{"compound": "CuAg", "space_group": "Pmma", "method": "DFT (PBEsol)", "lowest ω_opt(Γ) (< 0 if imaginary) [cm-1]": 77.91, "optical reflectance for 589 nm light [%]": 70.09, "589 nm refractive index": 1.185, "imaginary refractive index (589 nm)": 3.328, "imaginary refractive index (193 nm)": 1.337}
{"compound": "LiZnInSe3", "space_group": "Cm", "method": "MACE-MPA-0+D3(BJ) (machine-learned potential)", "lowest ω_opt(Γ) (< 0 if imaginary) [cm-1]": 52.14}
{"compound": "C2H12F6N6Ti", "space_group": "C2/m", "system": "at 4 gigapascals", "method": "r2SCAN+D3(BJ)", "lowest ω_opt(Γ) (< 0 if imaginary) [cm-1]": 24.08}
{"compound": "C16H6N4O4", "space_group": "P21", "system": "at 3 GPa", "method": "r2SCAN+D3(BJ)", "lowest ω_opt(Γ) (< 0 if imaginary) [cm-1]": 39.62}
{"compound": "Ag2CdCl4", "space_group": "C2/m", "method": "DFT (PBEsol)", "lowest ω_opt(Γ) (< 0 if imaginary) [cm-1]": 27.63}
{"compound": "K2BaCd2Se4", "space_group": "C2/m", "method": "PET-OMat-S (machine-learned potential)", "lowest ω_opt(Γ) (< 0 if imaginary) [cm-1]": 36.01}
{"compound": "Cu3PtZn", "space_group": "C2/c", "method": "DFT (PBEsol)", "lowest ω_opt(Γ) (< 0 if imaginary) [cm-1]": 53.90}
{"compound": "CsLiOsO4", "space_group": "I-4", "method": "MACE-MPA-0 (machine-learned potential)", "lowest ω_opt(Γ) (< 0 if imaginary) [cm-1]": 64.64}